[HSE06] Ba2Ir3O8 (110) surface in C2/m, 11.1 Å film: calculated lowest direct bandgap = 0.531 eV
[HSE06+D3] Sr2CaI6 in C2/m, sheet, 1 layer: calculated lowest direct bandgap = 5.302 eV